Simulation summary

ZnSiO3 (Pm-3m) | MACE-MPA-0 (machine-learned potential) (remark: without LO-TO splitting) | top optical phonon 797 cm-1
Mg4PtCu (I422) | BLYP (remark: doubtful) | density of states within about 0.2 eV of the Fermi level 0.457 states/eV per atom
BeZnTe2 (R3m, #160), (0001)-plane biaxial strain: +2.4% | PBEsol | volume 25.9 Å³/atom
Ga2B4As3Sb3 (P3m1, #156), (0001)-plane biaxial strain: +2% | PET-OMat-S (machine-learned potential) | energy relative to the unstrained cell 8.963 meV/atom | mean in-plane stress, positive in tension 3.579 GPa
Cs3RbCl4 (Cmmm, #65) | HSE06 | computed band gap 6.10 eV
AlB3N4 (Cm, #8), [100] axis strained by +1.6%, remaining dimensions unchanged | RS-DDH | computed smallest direct gap 4.789 eV
Ti3CuRh2 (P4/mmm, #123) | LDA (remark: doubtful: it includes the strain energy of another functional's geometry) | energy of formation -0.51 eV/atom
BaMgPdCd (R3m, #160) | r²SCAN+SOC | volume 28.5 Å³/atom
Lu2SbTe (C2/m, #12) | r2SCAN | lattice constant a 7.410 Å | lattice constant b 4.285 Å | lattice constant c 7.423 Å | density 8.958 g/cm³ | mean distance to the nearest neighbour 3.002 Å | mean distance from Lu to its 6 nearest neighbours 3.029 Å
Co2NiAl (P4/mmm) | PBEsol | volume 11.0 Å³/atom
Pb2Sn2Se2STe (Cm, #8) | HSE06 | volume 29.2 Å³/atom
Cd2ZrO4 (Imma) | r2SCAN | volume 14.3 Å³/atom